## V5O12 [P1], neutral V vacancy (site 4 of 5), 34-atom cell
DFT (PBEsol) results
remark: doubtful: the cell, or its vacuum, may be too small for this result
calculated widest gap near the Fermi level: 1.067 eV
calculated gap between filled and empty levels: 1.067 eV

## Mo$_3$NbS$_4$Se$_4$ [P$\bar{6}$m2], iodine incorporated on the selenium sublattice (next to 3 Nb), 1 out of 16
DFT (LDA) results
density of states within about 0.4 eV of the Fermi level: 0.198 states/eV per atom